At the RS-DDH level, KLi2Bi (Pmmn) shows a calculated band gap of 0.93 eV. At the HISS level, Al2 Au1 Cu1 Te4 (No. 121) shows a calculated band gap of 1.67 eV. At the r2SCAN level, Al2 Cd1 Ge1 N4 (No. 121) (using the ZnAl$_2$GeN$_4$ cell parameters) shows a calculated band gap of 3.01 eV. According to OFR2, germanium(II) sulfide (GeS) (No. 156) ((0001) plane strained biaxially by +2%) has a calculated band gap of 0.55 eV. Experiment gives unstrained GeS (phase not stated) a band gap of 1.65 eV (indirect, bulk). At the HSE06 level, SiGe3 (Cmcm) shows a calculated band gap of 0.93 eV. At the PBEsol level, C1 O1 Ti2 (No. 164) shows a calculated band gap of 0.00 eV. According to M06-2X, Al2 As1 Sb1 (No. 156) (external pressure of 1.5 GPa) has a calculated band gap of 3.06 eV. At the HSE06 level, Cd4 Pb2 S1 Se5 (No. 156) shows a calculated band gap of 1.50 eV. According to PBEsol, KMg3ZnPAs2 (Pmm2) has a calculated band gap of 1.00 eV. According to HLE17, P2 Pb1 Zn1 (No. 115) has a calculated band gap of 0.00 eV. According to r2SCAN, nickel monosilicide (NiSi) (No. 59) (applied [001]–[010] shear of +1.12%) has a calculated band gap of 0.00 eV. Experimentally, unstrained NiSi (Pnma) has a band gap of 0 eV (metallic, no gap). At the HSE06 level, Cl6 Pb2 Sn1 (No. 166) shows a calculated band gap of 3.06 eV. At the LDA level, Ge1 S4 Zn2 (No. 121) shows a calculated band gap of 2.25 eV. According to DSH, Hf1 O4 Pb1 (No. 47) (using the HfSnO$_4$ cell parameters) has a calculated band gap of 3.54 eV. According to r2SCANh, In2Al3As2Sb3 (R3m) (-4.5% biaxial strain in the (0001) plane, other dimensions held) has a calculated band gap of 1.40 eV. According to HISS, Au1 In1 Sc2 (No. 123) has a calculated band gap of 0.00 eV. According to HSE06, Cd1 Hg2 Mg1 Te4 (No. 156) has a calculated band gap of 0.79 eV. At the PBEsol level, Li2TiCrS4 (P2/m) shows a calculated band gap of 0.00 eV. At the HSE06 level, Cd1 Cu2 I4 (No. 121) shows a calculated band gap of 2.68 eV. At the HSE12+SOC level, SrGaSi (Pmmm) shows a calculated band gap of 0.00 eV. According to SCAN0, Al4PAs3 (Amm2) (at 2 GPa) has a calculated band gap of 2.80 eV. According to RS-DDH, Be1 Cs2 K2 Sb2 (No. 166) has a calculated band gap of 1.85 eV. According to B3PW91, As1 H1 Sr1 (No. 160) (using the SrPH cell parameters) has a calculated band gap of 1.61 eV. At the HSE06 level, LiCa2AsO (P4/mmm) shows a calculated band gap of 1.13 eV. According to HSE06, F4 In1 Y1 (No. 15) has a calculated band gap of 3.55 eV. According to rev-vdW-DF2, Cd3 S1 Se3 Sn1 (No. 160) (external pressure of 1 GPa) has a calculated band gap of 0.00 eV. At the LDA level, Al4 Cu1 Ir5 (No. 123) shows a calculated band gap of 0.00 eV. According to GW (G₀W₀@HSE06), alpha-anhydrous magnesium sulfate has a calculated band gap of 9.69 eV. According to HSE06, Hg4 Se3 Te1 (No. 215) has a calculated band gap of 0.00 eV. According to r2SCAN+rVV10, Pt3 V1 (No. 221) (ε_[001] = +1.5%, uniaxial) has a calculated band gap of 0.00 eV. At the PBEsol+SOC level, Cu1 La1 Sc2 (No. 99) shows a calculated band gap of 0.00 eV. According to HSE12, Ga1 Ir2 Mn1 (No. 225) has a calculated band gap of 0.00 eV.